DFT results

| formula | space group | case | functional | remark | result |
|---|---|---|---|---|---|
| α-Ga2O3 | R-3c, no. 167 | Ti interstitial defect (Ti_i) | DD-RSH-CAM | the guest may have taken a host atom's site | distance from the Ti atom to its nearest neighbour, O (charge +4) 1.81 Å |
| ordered Hf0.5Zr0.5O2 | Cmmm, no. 65 | Ti-on-Hf substitution (TiHf) | HSE06 hybrid DFT | this charge state isn't settled | distance from the Ti atom to its nearest neighbour, O (charge +2) 1.83 Å; displacement of the Ti atom from the lattice site (charge +2) 0.32 Å; distance from the Ti atom to its nearest neighbour, O (charge 0) 1.97 Å; displacement of the Ti atom from the lattice site (charge 0) 0.02 Å; distance from the Ti atom to its nearest neighbour, O (charge -1) 2.05 Å; displacement of the Ti atom from the lattice site (charge -1) 0.00 Å |
| wurtzite ZnO | P63mc | interstitial Ti | r2SCAN meta-GGA | this charge state isn't settled | distance from the Ti atom to its nearest neighbour, O (charge +4) 1.82 Å; distance from the Ti atom to its nearest neighbour, O (charge +3) 1.86 Å |
| YAG (Al5Y3O12) | - | Ti-on-Y substitution (TiY) | r2SCAN meta-GGA | - | distance from the Ti atom to its nearest neighbour, O (charge -1) 2.30 Å; displacement of the Ti atom from the lattice site (charge -1) 0.02 Å |
| zircon (ZrSiO4) | - | Ti-on-Zr substitution (TiZr) | DD-RSH-CAM | this charge state isn't settled | distance from the Ti atom to its nearest neighbour, O (charge +2) 1.88 Å; displacement of the Ti atom from the lattice site (charge +2) 0.35 Å; distance from the Ti atom to its nearest neighbour, O (charge 0) 2.05 Å; displacement of the Ti atom from the lattice site (charge 0) 0.00 Å; distance from the Ti atom to its nearest neighbour, O (charge -1) 2.15 Å; displacement of the Ti atom from the lattice site (charge -1) 0.00 Å |
| cuprite Cu2O | - | Ti interstitial defect (Ti_i) | r2SCAN meta-GGA | - | distance from the Ti atom to its nearest neighbour, O (charge +3) 1.95 Å; distance from the Ti atom to its nearest neighbour, O (charge +2) 1.86 Å |
| ferroelectric LiNbO3 | R3c | interstitial Ti | r2SCAN meta-GGA | the guest may have taken a host atom's site; this charge state isn't settled | distance from the Ti atom to its nearest neighbour, O (charge +4) 1.89 Å |
| A-La2O3 | - | Ti-on-La substitution (TiLa) | r2SCAN meta-GGA | - | distance from the Ti atom to its nearest neighbour, O (charge -4) 1.97 Å; displacement of the Ti atom from the lattice site (charge -4) 0.47 Å; distance from the Ti atom to its nearest neighbour, O (charge -5) 1.98 Å; displacement of the Ti atom from the lattice site (charge -5) 0.48 Å |
| bixbyite In2O3 | Ia-3 | Ti on In's site, on the 24d site with 6 O neighbours at a mean 2.19 Å | HSE06 hybrid DFT | this charge state isn't settled | distance from the Ti atom to its nearest neighbour, O (charge +1) 1.94 Å; displacement of the Ti atom from the lattice site (charge +1) 0.02 Å |
| polar orthorhombic ZrO2 | - | Ti-on-Zr substitution (TiZr) | HSE06 hybrid DFT | - | distance from the Ti atom to its nearest neighbour, O (charge -2) 2.16 Å; displacement of the Ti atom from the lattice site (charge -2) 0.07 Å |
| ZnInGaO4 | R3m | Ti on Zn's site | DD-RSH-CAM | - | distance from the Ti atom to its nearest neighbour, O (charge +2) 1.83 Å; displacement of the Ti atom from the lattice site (charge +2) 0.06 Å; distance from the Ti atom to its nearest neighbour, O (charge +1) 1.91 Å; displacement of the Ti atom from the lattice site (charge +1) 0.14 Å |
| LiNbO3-type TaLiO3 | - | Ti-on-Li substitution (TiLi) | HSE06 hybrid DFT | - | distance from the Ti atom to its nearest neighbour, O (charge 0) 2.10 Å; displacement of the Ti atom from the lattice site (charge 0) 0.37 Å; distance from the Ti atom to its nearest neighbour, O (charge -1) 2.07 Å; displacement of the Ti atom from the lattice site (charge -1) 0.38 Å |
| tetragonal SnO | - | Ti interstitial defect (Ti_i) | r²SCAN+rVV10 | - | distance from the Ti atom to its nearest neighbour, O (charge +2) 1.92 Å; distance from the Ti atom to its nearest neighbour, O (charge +1) 1.93 Å |
| alpha-quartz GeO2 | P3121, no. 152 | Ti-on-Ge substitution (TiGe) | HSE06 hybrid DFT | this charge state isn't settled | distance from the Ti atom to its nearest neighbour, O (charge +4) 1.72 Å; displacement of the Ti atom from the lattice site (charge +4) 2.02 Å; distance from the Ti atom to its nearest neighbour, O (charge 0) 1.79 Å; displacement of the Ti atom from the lattice site (charge 0) 0.06 Å |
| HfO2 | P42/nmc, no. 137 | Ti interstitial defect (Ti_i) | DD-RSH-CAM | - | distance from the Ti atom to its nearest neighbour, O (charge +4) 1.89 Å; distance from the Ti atom to its nearest neighbour, O (charge +3) 1.91 Å; distance from the Ti atom to its nearest neighbour, O (charge +2) 2.09 Å; distance from the Ti atom to its nearest neighbour, O (charge +1) 2.14 Å; distance from the Ti atom to its nearest neighbour, O (charge 0) 2.15 Å |